Simulation summary

compound & space group & system & functional & result \\
\hline
CuP4 & #14 & (010) surface plane, 9.7 Å thick layer & r2SCAN+D3(BJ)-ATM & WF 5.11 eV \\
Ti2NbMo5 & I4/mmm & neutral Nb-on-Mo antisite (next to 8 Mo), 32-atom cell & rVV10 & density of states within about 0.4 eV of the Fermi energy 1.047 states/eV per atom \\